DFT results

crystal & symmetry & system & experiment & theory & result \\
\hline
zinc sulfide (Zn24S23) & #6 & - & - & HSE & theoretical direct gap Eg^dir 3.15 eV \\
strontium tantalum nitride (SrTa2N4) & #63 & - & - & r2SCAN+rVV10 & formation energy -1.4 eV atom⁻¹ \\
intermetallic AuZnGa & #216 & - & - & r²SCAN & formation energy -0.2 eV atom⁻¹ \\
intermetallic Hf3Pt12In & #123 & - & - & r²SCAN & formation energy -1.0 eV atom⁻¹ \\
Mn2FeCoAl4 & C2/m & - & - & r²SCAN & volume per atom 13 A^3/atom \\
C2InN4Y & #60 & - & - & r²SCAN & formation energy -0.6 eV atom⁻¹ \\
intermetallic BaCu2Au3 & #191 & - & - & r²SCAN & rigidity modulus 20 GPa; Young's modulus 57 GPa \\
In4Si3P3N13 & P-43n & - & - & r²SCAN & volume per atom 13 A^3/atom \\
GeS & #26 & - & GeS (Pnma): band gap = 1.8 eV (300 K) & r2SCAN+rVV10 & theoretical band gap Eg 0.8 eV \\
AlBeGaGeN4 & #82 & - & - & r²SCAN & bulk modulus 205 GPa \\
HgZn2Se3 & Cc & As on Se's site & - & r2SCAN+rVV10, against HSE06's band edges & deepest defect energy level (above the VBM or below the CBM, whichever is closer) 0.37 eV; defect donor level below the conduction band edge 1.26 eV; EA − EV 0.37 eV \\
AlI3O9 & #173 & - & - & r²SCAN & bulk modulus 40 GPa \\